Simulation summary

Formula  System  Method  Remark  Result
SiBr2N(CH3)2* → SiBrN(CH3)2* + Br* on the Si-terminated tetragonal WSi2(112) surface  -  harmonic transition-state theory on optB88-vdW//rev-vdW-DF2  the same calculation in rev-vdW-DF2 missed its lab check on barriers  log10 of the forward rate constant in s⁻¹ (200 °C) 11.3; log10 of the forward rate constant in s⁻¹ (300 °C) 11.5; log10 of the forward rate constant in s⁻¹ (400 °C) 11.7; log10 of the backward rate constant in s⁻¹ (300 °C, per site at unit coverages) 9.4
gas-phase dipolar dissociation e⁻ + SiCl2(PH3) → SiCl2⁻ + PH3⁺ + e⁻  -  ωB97M-V//ωB97X-D3(BJ)  not checked against measurements  thermochemical threshold energy at 0 K 9.02 eV
decomposition of surface-bound CH3CH2C to surface-bound CH3CHC and hydrogen adatom on Ni(111)  -  harmonic transition-state theory on r2SCAN+rVV10//rev-vdW-DF2  the same calculation in rev-vdW-DF2 missed its lab check on barriers  log10 of the forward rate constant in s⁻¹ (200 °C) 6.4; log10 of the forward rate constant in s⁻¹ (300 °C) 7.5; log10 of the forward rate constant in s⁻¹ (400 °C) 8.3; log10 of the backward rate constant in s⁻¹ (300 °C, per site at unit coverages) 6.9
hydroxylated m-HfO2(-111) slab with 2.3 singly coordinated and 2.3 bridge-bonded OH groups per nm² of surface  C atom (bonded to 3 C and Ru; one of 3 alike) of intact adsorbed (2,4-dimethylpentadienyl)(ethylcyclopentadienyl)ruthenium, adsorbed at an areal density of 0.76/nm²  r2SCAN ΔSCF on r2SCAN+rVV10 geometries  its lab check passed, but had no case like this  core-level C 1s binding energy (from the vacuum level of the adsorbate-free surface, calibrated to one measured line) 290.19 eV
In-Zn-O in the amorphous phase (In:Zn at. ratio 5:1)  O atom (bonded to 3 In; 3.65 Å from the defect) at interstitial H (charge -1; as a hydroxyl; nearest metals In at 2.6 Å, In at 2.7 Å, In at 2.8 Å, In at 2.9 Å and In at 2.9 Å)  HSE06 on r2SCAN geometries  such values missed their lab check; a learned potential made the glass; it may ionize in a larger cell; metals trap two of the electrons, and in HSE06 such forms are almost never as stable as charge +1; includes a lasting rearrangement of the glass  quadrupole coupling C_Q of ¹⁷O 6.47 MHz
Pca2_1 ZrO2 (101) slab in vacuum (6 cation layers)  P ∥ c, 3 H2O(ads) per face and 1 H⁺ transferred (+ face → − face) per 37 Å² cell  r2SCAN+rVV10  not checked against measurements  change from the bulk in the spacing between cation layers 1 and 2 (counted from the polarization's positive face) -6.7 %; change from the bulk in the spacing between cation layers 2 and 3 (counted from the polarization's positive face) 2.5 %; change from the bulk in the spacing between cation layers 3 and 4 (counted from the polarization's positive face) 0.5 %; change from the bulk in the spacing between cation layers 4 and 5 (counted from the polarization's positive face) -0.8 %; change from the bulk in the spacing between cation layers 5 and 6 (counted from the polarization's positive face) -0.5 %
β-Si3N4(0001) surface terminated with 6.0 OH nm⁻² and 6.0 NH nm⁻²  reaction N-H* + Ru(dmpd)2 → N-Ru(dmpd)* + Hdmpd (Ru(dmpd)2 = bis(2,4-dimethylpentadienyl)ruthenium), A = 1.50 nm² per cell  optB88-vdW//r2SCAN+rVV10  r2SCAN+rVV10 missed its lab check on barriers; a higher saddle may lie on the way; the slab has a lower form  activation barrier (from the adsorbed state) 2.13 eV; transition-state energy (relative to the separated reactants) 1.10 eV
amorphous In-Ga-Zn oxide (In:Ga:Zn = 1:3:6)  O atom (bonded to 1 Ga and 2 Zn at 1.80 to 1.90 Å), defect-free, quenched sample 3  LAK on r2SCAN geometries  such values missed their lab check; a learned potential made the glass  quadrupole coupling C_Q of ¹⁷O 3.68 MHz
pair of neutral N and Cu atoms in vacuum  lowest electronic state found, relative to the separated-atom limit  scalar-relativistic MP2  not checked against measurements  interaction energy (0.4 Å apart) 817.6 eV; interaction energy (0.45 Å apart) 571.6 eV; interaction energy (0.5 Å apart) 402.7 eV; interaction energy (0.6 Å apart) 209.9 eV; interaction energy (0.7 Å apart) 116.9 eV; interaction energy (0.8 Å apart) 68.24 eV
SiHMe3 adsorbed on amorphous SiO2 with 4.1 OH per nm²  non-dissociative adsorption, θ = 0.69 nm⁻²  ωB97M-V//r2SCAN+rVV10  the same calculation in r2SCAN+rVV10 missed its lab check; one small patch, and a learned potential made the glass; the surface is metastable, as it has a lower form  adsorption energy (negative if bound) -0.70 eV
conversion of Si(NH2)3(CH2SiH3) and H2O to SiH3(CH3) and Si(OH)(NH2)3 in an aqueous medium  non-ionized species at 1 mol·L⁻¹ in pure water, solvent not modeled explicitly  DLPNO-CCSD(T)/CBS//B3LYP-D4 plus ωB97M-V/SMD solvation  checked against only a few measurements  Gibbs energy of reaction at 25 °C -101.1 kJ/mol
gas-phase abstraction Pt(MeCp)(CH3)3 + NH2 → Pt(MeCp)(CH2)(CH3)2 + NH3  -  transition-state theory with Eckart tunneling on PW6B95-D3(BJ)//ωB97X-D3(BJ)  not checked against measurements  log10 of the rate constant in cm³ molecule⁻¹ s⁻¹ (100 °C, high-pressure limit) -15.5; log10 of the rate constant in cm³ molecule⁻¹ s⁻¹ (200 °C, high-pressure limit) -15.2; log10 of the rate constant in cm³ molecule⁻¹ s⁻¹ (300 °C, high-pressure limit) -14.9; log10 of the rate constant in cm³ molecule⁻¹ s⁻¹ (400 °C, high-pressure limit) -14.7